First-principles data

Within a collision-limit estimate on ωB97M(2)//PBE0-D3(BJ), the gas-phase reaction ZnCl(OH) → Zn(OH) + Cl (remark: not checked against measurements) is found to have a log10 of an upper bound on the high-pressure rate constant in s⁻¹ (200 °C) of -31.4, a log10 of an upper bound on the high-pressure rate constant in s⁻¹ (300 °C) of -23.1 and a log10 of an upper bound on the high-pressure rate constant in s⁻¹ (400 °C) of -17.2.
the gas-phase reaction Pd(PMe3)4 → Pd(PMe3)3 + PMe3 was studied in a collision-limit estimate on PBE0-D3(BJ) (remark: not checked against measurements), where its log10 of an upper bound on the high-pressure rate constant in s⁻¹ (200 °C) equals 10.8 and its log10 of an upper bound on the high-pressure rate constant in s⁻¹ (300 °C) equals 12.6.
the gas-phase reaction AlEt3(PMe3) → AlEt3 + PMe3 was studied in a collision-limit estimate on r²SCAN-D4//PBE0-D3(BJ) (remark: not checked against measurements), where its log10 of an upper bound on the high-pressure rate constant in s⁻¹ (200 °C) equals 7.9, its log10 of an upper bound on the high-pressure rate constant in s⁻¹ (300 °C) equals 9.8 and its log10 of an upper bound on the high-pressure rate constant in s⁻¹ (400 °C) equals 11.1.
the gas-phase reaction BiH2(SiH3) → BiH2 + SiH3 was studied in a collision-limit estimate on CCSD(T)//PBE0-D3(BJ) (remark: not checked against measurements), where its log10 of an upper bound on the high-pressure rate constant in s⁻¹ (200 °C) equals -6.4, its log10 of an upper bound on the high-pressure rate constant in s⁻¹ (300 °C) equals -2.3 and its log10 of an upper bound on the high-pressure rate constant in s⁻¹ (400 °C) equals 0.5.
the gas-phase reaction Co(dmamp)3 → Co(dmamp)2 + dmamp (dmamp: 1-dimethylamino-2-methyl-2-propoxo) was studied in a collision-limit estimate on ωB97M-V//PBE0-D3(BJ) (remark: not checked against measurements; a ground state's spin is unsure), where its log10 of an upper bound on the high-pressure rate constant in s⁻¹ (200 °C) equals 3.9, its log10 of an upper bound on the high-pressure rate constant in s⁻¹ (300 °C) equals 6.7 and its log10 of an upper bound on the high-pressure rate constant in s⁻¹ (400 °C) equals 8.7.
Within a collision-limit estimate on CCSD(T)//PBE0-D3(BJ), the gas-phase reaction LaCp3(CO) → LaCp3 + CO (remark: not checked against measurements) is found to have a log10 of an upper bound on the high-pressure rate constant in s⁻¹ (200 °C) of 12.9.
the gas-phase reaction Ti(NMe2)3(OEt) → Ti(NMe2)3 + OEt was studied in a collision-limit estimate on ωB97M-V//PBE0-D3(BJ) (remark: not checked against measurements; unsure, as CCSD(T) disagrees), where its log10 of an upper bound on the high-pressure rate constant in s⁻¹ (200 °C) equals -27.0, its log10 of an upper bound on the high-pressure rate constant in s⁻¹ (300 °C) equals -18.8 and its log10 of an upper bound on the high-pressure rate constant in s⁻¹ (400 °C) equals -13.1.
Within a collision-limit estimate on ωB97M(2)//PBE0-D3(BJ), the gas-phase reaction Ir(hfac)(chd) → Ir(chd) + hfac (chd: 1,3-cyclohexadiene, hfac: hexafluoroacetylacetonato) (remark: not checked against measurements) is found to have a log10 of an upper bound on the high-pressure rate constant in s⁻¹ (200 °C) of -38.9, a log10 of an upper bound on the high-pressure rate constant in s⁻¹ (300 °C) of -28.2 and a log10 of an upper bound on the high-pressure rate constant in s⁻¹ (400 °C) of -20.8.